Calculated properties

Compound, Symmetry, Case, experimental value, Theory, Remark, Result
LiGdO2, "I4_1/amd, tetragonal", -, -, PBEsol, -, formation energy -2.92 eV per atom
gallium vanadate, "Cmmm, orthorhombic", -, -, vdW-DF-C09, -, mean electron effective mass 0.71 electron masses
NbTiSi4, "C2/m, monoclinic", -, -, LDA, -, volume 14.1 Å³ per atom
NbW2C3, "P3m1, trigonal", "17% unlike-species pairs, P3m1 ordering", -, PW91, -, formation energy 0.28 eV per atom
L12 NiPt3, -, -, -, r²SCAN, without LO-TO splitting, highest zone-center phonon frequency 204 cm⁻¹
MoSnN2, R-3m, at 7.5 GPa, -, PBE, -, volume 12.5 Å³ per atom
zirconium tetrachloride, "P2/c, monoclinic", -, -, HSE06@PBE, -, calculated band gap 5.16 eV
YRuBi, "F-43m, cubic", -, -, PBE, -, bulk modulus 90 GPa
thortveitite-type magnesium pyroarsenate, -, "+2% strain along [100], no Poisson relaxation", -, PBE, -, "energy relative to the unstrained cell 1.864 meV/atom; uniaxial stress, positive in tension 2.686 GPa"
CaAl2HfO6, "P4/mmm, tetragonal", -, -, MS2, -, mean electron effective mass 0.58 electron masses
In3Ag5O4, "C2/m, monoclinic", -, -, PBEsol, -, formation energy -0.29 eV per atom
Ti2SnSiO8, "Pmmm, orthorhombic", -, -, PBE, -, hole mass (harmonic mean over directions) 1.934 m_e
ThV2H2, "P6/mmm, hexagonal", cell parameters taken from ThCu2H2, -, r²SCAN, -, mean distance to the nearest neighbour 2.067 Å; mean distance from the V site to its 2 nearest neighbours 1.972 Å
Sc2Ge2Te5, "P-3m1, trigonal", -, -, rev-vdW-DF2, -, volume 28.5 Å³ per atom
MnFePt3Ni3, "Pmm2, orthorhombic", -, -, PBEsol, -, volume 12.7 Å³ per atom
GaSbSTe2, "Pm, monoclinic", -, -, r²SCAN, doubtful, density of states within about 0.2 eV of the Fermi level 0.083 states/eV per atom
BaSnZr2O6, P4/mmm, at 2 GPa, -, rev-vdW-DF2, -, calculated band gap 3.15 eV
K5Cl4I, "P4/mmm, tetragonal", -, -, r²SCAN, doubtful, hole mass (harmonic mean over directions) 0.885 m_e
rock-salt PbTe, Fm-3m, +0.8% biaxial strain in the (111) plane, "unstrained PbTe (rocksalt, Fm-3m): smallest direct gap 0.32 eV (300 K, direct)", GW (G0W0 from PBE), -, calculated smallest direct gap 0.889 eV
SiGe, Cm, -, -, LDA, -, calculated smallest direct gap 0.717 eV
In2Al2BAs5, "Cm, monoclinic", (001) in-plane biaxial strain of -2%, -, PBE, -, calculated smallest direct gap 0.425 eV
InGaAlP3, "Imm2, orthorhombic", "ε_biax = +3% in the (001) plane, all other strains zero", -, PBEsol, without LO-TO splitting, highest zone-center phonon frequency 396 cm⁻¹
TlSbO2, P4mm, -, -, MACE-MPA-0+D3(BJ) (machine-learned potential), -, elastic constant C44 13.63 GPa; Poisson's ratio (Hill average) 0.269
W3FeCo2C, "Fd-3m, cubic", -, -, PBE, -, formation energy -0.03 eV per atom